DFT results

SnGeSi4O12 (space group C2, monoclinic)
functional: WC
remark: doubtful: it includes the strain energy of another functional's geometry
mixing energy relative to GeSi2O6 and SnSi2O6 in the C2 structure: 2.703 meV/atom